| Formula | Case | Functional | Remark | Gallium 2p core-level binding energy minus its mean value in the film without defects [eV] |
|---|---|---|---|---|
| a-InGaZnO₄ at a low density of 5.24 g/cm³ | Ga atom (with a share of the trapped electrons; neighbours O at 1.90, 1.91 and 2.06 Å; nearest metal Zn at 2.50 Å; 1.68 Å from the defect) at an O vacancy (charge 0; the missing O was bonded to 2 Ga and 1 Zn; nearest metals Zn at 1.4 Å, Ga at 1.7 Å, Ga at 2.8 Å, Ga at 3.6 Å and In at 3.7 Å) | r2SCAN ΔSCF | not checked against measurements; a learned potential made the glass | -0.35 |